Calculated properties

monoclinic NaAg₂MnF₆ (P2₁/c, monoclinic) by PBE+U => volume 14 Å³/atom